First-principles data

Crystal & Case & Theory & Remark & Result \\
\hline
freestanding (111)-oriented Hf$_{0.5}$Zr$_{0.5}$O$_{2}$ thin film 5 cation layers thick, cut from the ferroelectric orthorhombic Pca2_1 phase & polar direction c, Hf/Zr/Hf/Zr plane sequence, each surface loses 4 O per 45 Å² cell and gains 2 F per O lost & PBEsol on r2SCAN+rVV10 geometries & not checked against measurements; includes the effect of the field from its faces' net charge & slab excess energy over the bulk crystal and isolated HF and H$_{2}$O at 0 K, divided by the combined area of both faces -0.731 J/m2; E − E$_{ref}$ (ref.: bulk monoclinic P21/c with isolated HF and H$_{2}$O at 0 K) -152.0 meV per cation; reaction energy relative to the bare film per O replaced by 2 F, consuming HF and releasing H$_{2}$O (negative if favorable) -1.474 eV \\
a free-standing (110) film of 8 cation layers cut from cubic (Fm-3m) HfO2 & bare & LDA on r2SCAN+rVV10 geometries & not checked against measurements; the film left that phase as it relaxed, and what it became depends on the search & surface excess energy per unit area relative to the parent crystal, averaged over both sides 1.516 J/m2; total energy relative to the bulk m-phase (P21/c) 590.7 meV per cation; magnitude of the vacuum-level offset between the two faces 0.00 eV \\
isolated slab with 8 metal-atom layers built from bulk non-polar Pbcn ZrO$_{2}$ in the (011) orientation & bare slab, Miller indices for a 5.0 × 5.6 × 5.2 Å cell & r2SCAN on r2SCAN+rVV10 geometries & not checked against measurements; the Pbcn crystal isn't quite a minimum; the film left that phase as it relaxed, and what it became depends on the search & surface excess energy per unit area relative to the parent crystal, averaged over both sides 1.614 J/m2; total energy relative to the bulk m-phase (P21/c) 609.9 meV per cation; magnitude of the vacuum-level offset between the two faces 0.01 eV \\